Computed values

Formula; Symmetry; System; Functional; Remark; Result
incoming Cl atom adsorbed on Ru(0001) with 11.8 O per nm² already on the surface; -; supercell area of 1.02 nm²; optB88-vdW//rev-vdW-DF2; the same calculation in rev-vdW-DF2 missed its lab check on clean surfaces; "adsorption energy E_ads (negative = bound) -2.85 eV; change in adsorption energy relative to the clean surface (positive = weaker binding) 1.09 eV"
cobalt disilicide (CoSi2); Fm-3m; Cu replacing Co (CuCo); PBEsol + defect scattering theory; not checked against measurements; residual resistivity increase per at.% of defects, dilute limit 1.59 μΩ cm per at.%
BCC W asymmetric tilt GB (Σ3, GB planes (774)/(558), tilt axis [1-10]); -; -; PBEsol; not checked against measurements; work of separation, W_sep 5.48 J/m^2
gaseous ZrCp2Me; -; name: bis(cyclopentadienyl)(methyl)zirconium; ωB97M-V//ωB97X-D3(BJ); -; "Zr 4d contribution to the orbital from which the electron is removed in vertical ionisation 76 %; C 2p contribution to the orbital from which the electron is removed in vertical ionisation 11 %; Zr 5s contribution to the orbital from which the electron is removed in vertical ionisation 10 %; root-mean-square (RMS) radius of the orbital from which the electron is removed in vertical ionization 1.7 Å"